Computed values

Within DFT-PBEsol, trigonal GeSiCSn (P3m1, trigonal) (remark: doubtful: it includes the strain energy of another functional's geometry) is found to have a ΔE_f of 0.4 eV atom⁻¹. trigonal AuCuSnBi (P3m1, trigonal) was studied in SevenNet-l3i5 (machine-learned potential), where its ΔE_f equals -0.1 eV atom⁻¹. Within DFT-PBEsol, monoclinic In2GaAlO6 (Cm, monoclinic) is found to have a ΔE_f of -2.0 eV atom⁻¹. Within DFT-PBE, delta′-niobium(III) nitride (P63/mmc, hexagonal) is found to have a ΔE_f of -1.4 eV atom⁻¹. In the lab, NbN (phase not stated) shows a formation enthalpy of -237.7 kJ/mol (298 K). hexagonal Lu2SSe2 (P-6m2, hexagonal) was studied in MACE-MPA-0 (machine-learned potential), where its ΔE_f equals -1.7 eV atom⁻¹. monoclinic In3ScN4 (Pm, monoclinic) was studied in DFT-PBEsol, where its ΔE_f equals -0.4 eV atom⁻¹. trigonal W2SeTe3 (P-3m1, trigonal) was studied in rev-vdW-DF2, where its ΔE_f equals -0.2 eV atom⁻¹. Within PBE+D3(BJ), Cs6PAs (P-6m2) is found to have a ΔE_f of -0.2 eV atom⁻¹. Within DFT-PBEsol, monoclinic HfZr5N6 (C2/m, monoclinic) is found to have a ΔE_f of -2.0 eV atom⁻¹. Within DFT-PBE, monoclinic Pt3Cd3Sn2 (Pm, monoclinic) (remark: doubtful: it includes the strain energy of another functional's geometry) is found to have a ΔE_f of -0.3 eV atom⁻¹. cubic Y6PtNi12Au4 (Im-3m, cubic) was studied in DFT-PBE, where its ΔE_f equals -0.5 eV atom⁻¹. Within DFT-PBE, tetragonal WGeSi (I4mm, tetragonal) (remark: doubtful: it includes the strain energy of another functional's geometry) is found to have a ΔE_f of -0.1 eV atom⁻¹.